Calculations on BaPb(CO3)2 (Pm) with r²SCAN+rVV10 yield a calculated volume deformation potential aV of the bandgap of -1.38 eV, a hydrostatic pressure coefficient of Eg of 34.4 meV per GPa and a calculated dE_g^dir/d ln V of -2.17 eV. With r²SCAN+rVV10, we obtain for Br4 Cl1 Cs1 Eu2 (I4/mcm) a calculated volume deformation potential aV of the bandgap of 1.04 eV, a hydrostatic pressure coefficient of Eg of -56.1 meV per GPa, a calculated dE_g^dir/d ln V of 1.03 eV and a magnetic moment increase Δμ/μ under 1% tensile volumetric strain of 0.00 %. Calculations on K2Ti6O12S (C2/m) with r²SCAN+rVV10 yield a calculated volume deformation potential aV of the bandgap of 0.59 eV, a hydrostatic pressure coefficient of Eg of -15.4 meV per GPa and a calculated dE_g^dir/d ln V of 0.59 eV. Calculations on lithium tetrafluoroborate (Cc) with r2SCAN yield a calculated volume deformation potential aV of the bandgap of -2.09 eV, a hydrostatic pressure coefficient of Eg of 433.5 meV per GPa and a calculated dE_g^dir/d ln V of -2.25 eV. Calculations on Br1 Eu2 I3 (Pmc2_1) with r²SCAN+rVV10 yield a calculated volume deformation potential aV of the bandgap of 1.59 eV, a hydrostatic pressure coefficient of Eg of -61.2 meV per GPa, a calculated dE_g^dir/d ln V of 1.57 eV and a magnetic moment increase Δμ/μ under 1% tensile volumetric strain of 0.00 %. With r2SCAN, we obtain for Mg1 S4 Ta2 (Pnnm) a calculated volume deformation potential aV of the bandgap of -1.14 eV, a hydrostatic pressure coefficient of Eg of 11.7 meV per GPa and a calculated dE_g^dir/d ln V of -1.18 eV. With r²SCAN+rVV10, we obtain for YZnAsTe (P3m1) a calculated volume deformation potential aV of the bandgap of 3.11 eV, a hydrostatic pressure coefficient of Eg of -49.7 meV per GPa and a calculated dE_g^dir/d ln V of -1.75 eV. Calculations on chalcopyrite copper gallium sulfide with r²SCAN+rVV10 yield a calculated volume deformation potential aV of the bandgap of -5.51 eV, a hydrostatic pressure coefficient of Eg of 61.6 meV per GPa and a calculated dE_g^dir/d ln V of -5.51 eV. With r²SCAN+rVV10, we obtain for Mg2CdF6 (R-3) a calculated volume deformation potential aV of the bandgap of 0.41 eV, a hydrostatic pressure coefficient of Eg of -14.6 meV per GPa and a calculated dE_g^dir/d ln V of 0.07 eV. Calculations on Ba1 Ge2 S5 (Cm) with r²SCAN+rVV10 yield a calculated volume deformation potential aV of the bandgap of 2.35 eV, a hydrostatic pressure coefficient of Eg of -73.8 meV per GPa and a calculated dE_g^dir/d ln V of 1.61 eV. Calculations on F3 Li1 Pb1 (Pm-3m) with r2SCAN yield a calculated volume deformation potential aV of the bandgap of -0.19 eV, a hydrostatic pressure coefficient of Eg of 2.1 meV per GPa and a calculated dE_g^dir/d ln V of -0.19 eV. Calculations on Al4 Cu1 P3 S2 (I-4m2) with r²SCAN+rVV10 yield a calculated volume deformation potential aV of the bandgap of 0.87 eV, a hydrostatic pressure coefficient of Eg of -9.6 meV per GPa and a calculated dE_g^dir/d ln V of 0.17 eV.